Computed values

At the r2SCAN+rVV10 with HSE06 band edges level, tetragonal PZT 50/50 (110) [perovskite (100)] deposited on orthorhombic Sr3P4(110) shows a band offset CBM(film) − CBM(substrate) of -0.48 eV. According to r2SCAN+rVV10 with HSE06 band edges, cubic lead selenide (100) deposited on cubic argon(111) (remark: this method missed its lab check) has a band offset CBM(film) − CBM(substrate) of -3.76 eV. At the r2SCAN+rVV10 with HSE06 band edges level, hexagonal calcium monophosphide (10-10) deposited on orthorhombic cesium lead bromide (010) (remark: this method missed its lab check) shows a band offset CBM(film) − CBM(substrate) of 0.05 eV. At the r2SCAN+rVV10 with HSE06 band edges level, cubic lead selenide (100) deposited on tetragonal barium calcium tungstate (110) (remark: this method missed its lab check) shows a band offset CBM(film) − CBM(substrate) of -0.91 eV. At the r2SCAN+rVV10 with HSE06 band edges level, tetragonal lead chlorofluoride (001) deposited on tetragonal lead titanate (100) (remark: this method missed its lab check) shows a band offset CBM(film) − CBM(substrate) of -1.18 eV. According to r2SCAN+rVV10 with HSE06 band edges, R-3 SbI3(0001) on R-3m GeSb2Te4(0001) (remark: this method missed its lab check) has a band offset CBM(film) − CBM(substrate) of 0.36 eV. At the r2SCAN+rVV10 with HSE06 band edges level, orthorhombic bismuth indate (010) deposited on zinc-blende zinc telluride (110) (remark: this method missed its lab check) shows a band offset CBM(film) − CBM(substrate) of -0.02 eV. At the r2SCAN+rVV10 with HSE06 band edges level, cubic silicon(111) deposited on tetragonal niobium dioxide (101) (remark: this method missed its lab check) shows a band offset CBM(film) − CBM(substrate) of 0.17 eV. According to r2SCAN+rVV10 with HSE06 band edges, I4/mmm Bi2O2Se(103) on P4/nmm AgLaOS(001) (remark: this method missed its lab check) has a band offset CBM(film) − CBM(substrate) of -2.36 eV. At the r2SCAN+rVV10 with HSE06 band edges level, orthorhombic barium titanate (010) deposited on tetragonal bismuth oxyselenide (103) shows a band offset CBM(film) − CBM(substrate) of 0.93 eV. At the r2SCAN+rVV10 with HSE06 band edges level, P-4m2 Si3Ge(210) [diamond structure (310)] on I4mm Pb2ZrTiO6(100) [perovskite (110)] (remark: this method missed its lab check) shows a band offset CBM(film) − CBM(substrate) of 0.87 eV. According to r2SCAN+rVV10 with dielectric-dependent hybrid r2SCAN band edges, I-42d ZnSnP2(110) on F-43m SiGe(110) (remark: not checked against measurements) has a band offset CBM(film) − CBM(substrate) of 0.18 eV. At the r2SCAN+rVV10 with HSE06 band edges level, hexagonal aluminum nitride (10-10) deposited on rhombohedral thallium bismuth sulfide (10-11) (remark: this method missed its lab check) shows a band offset CBM(film) − CBM(substrate) of 3.44 eV. According to r2SCAN+rVV10 with HSE06 band edges, cubic boron arsenide (110) deposited on tetragonal PZT 50/50 (100) [perovskite (110)] (remark: this method missed its lab check) has a band offset CBM(film) − CBM(substrate) of 0.60 eV. At the r2SCAN+rVV10 with HSE06 band edges level, P4/nmm PrOCl(001) on I4/mmm Bi2O2Se(103) (remark: 4f levels left out) shows a band offset CBM(film) − CBM(substrate) of 3.00 eV. According to r2SCAN+rVV10 with HSE06 band edges, cubic aluminum phosphide (100) deposited on tetragonal PZT 50/50 (100) [perovskite (110)] (remark: this method missed its lab check) has a band offset CBM(film) − CBM(substrate) of 0.41 eV.